Simulation summary

At the PET-OMAD-S+D3(BJ) (machine-learned potential) level, Sn$_{3}$SiS$_{4}$Se$_{4}$ [P$\bar{3}$m1] shows an isotropic shear modulus μ (Hill approximation) of 24.51 GPa, an isotropic Young's modulus in the Voigt–Reuss–Hill (VRH) scheme of 62.11 GPa, an elastic stiffness c11 of 120.2 GPa, an elastic stiffness c12 of 41.02 GPa, an elastic stiffness c13 of 24.64 GPa and an elastic stiffness c33 of 41.49 GPa.

At the PBEsol level, Ge$_{3}$N$_{4}$ (germanium(IV) nitride) [I$\bar{4}$3d] shows an isotropic shear modulus μ (Hill approximation) of 100.7 GPa, an isotropic Young's modulus in the Voigt–Reuss–Hill (VRH) scheme of 256.5 GPa and a relative energy E$_{rel}$ (reference: P63/m structure) of 48.93 meV per atom. In the lab, Ge3N4 (γ, spinel, Fd-3m) shows a shear modulus of 141 GPa (nanoindentation).

According to SevenNet-0 (machine-learned potential), Mg$_{2}$Sn (magnesium stannide) [Fm$\bar{3}$m] (in the Mg$_{2}$Ge lattice) has an isotropic shear modulus μ (Hill approximation) of 16.91 GPa, an isotropic Young's modulus in the Voigt–Reuss–Hill (VRH) scheme of 47.35 GPa, an elastic stiffness c11 of 96.07 GPa, an elastic stiffness c12 of 69.84 GPa, an elastic stiffness c44 of 20.06 GPa and a ν$_{H}$ of 0.400.

According to EAM (force field), L12 TiPd3 [Pm-3m] has an isotropic shear modulus μ (Hill approximation) of 33.94 GPa, an isotropic Young's modulus in the Voigt–Reuss–Hill (VRH) scheme of 94.32 GPa, an elastic stiffness c11 of 164.7 GPa, an elastic stiffness c12 of 131.4 GPa, an elastic stiffness c44 of 54.39 GPa and a ν$_{H}$ of 0.390.

According to PET-OMat-S (machine-learned potential), Zn6S5Te [P3m1] has an isotropic shear modulus μ (Hill approximation) of 29.32 GPa, an isotropic Young's modulus in the Voigt–Reuss–Hill (VRH) scheme of 75.46 GPa, an elastic stiffness c11 of 95.91 GPa, an elastic stiffness c12 of 39.44 GPa, an elastic stiffness c13 of 34.08 GPa and an elastic stiffness c33 of 126.2 GPa.

At the EAM (force field) level, Co$_{3}$Pd$_{2}$ [C2/m] shows an isotropic shear modulus μ (Hill approximation) of 56.58 GPa, an isotropic Young's modulus in the Voigt–Reuss–Hill (VRH) scheme of 154.2 GPa, a ν$_{H}$ of 0.362, a longitudinal wave velocity of the polycrystalline aggregate of 5.095 km s⁻¹, a shear sound speed (polycrystalline) of 2.368 km s⁻¹ and a θ$_{D}$^el of 339.2 K.

At the SevenNet-l3i5 (machine-learned potential) level, InAlO$_{3}$ [R$\bar{3}$c] shows an isotropic shear modulus μ (Hill approximation) of 60.90 GPa, an isotropic Young's modulus in the Voigt–Reuss–Hill (VRH) scheme of 163.3 GPa, an elastic stiffness c11 of 290.0 GPa, an elastic stiffness c12 of 224.1 GPa, an elastic stiffness c13 of 69.58 GPa and an elastic stiffness c33 of 270.7 GPa.

According to LDA, AgSbI$_{4}$ [P3m1] has an isotropic shear modulus μ (Hill approximation) of 7.41 GPa, an isotropic Young's modulus in the Voigt–Reuss–Hill (VRH) scheme of 20.76 GPa, an elastic stiffness c11 of 39.95 GPa, an elastic stiffness c12 of 29.49 GPa, an elastic stiffness c13 of 30.44 GPa and an elastic stiffness c33 of 58.18 GPa.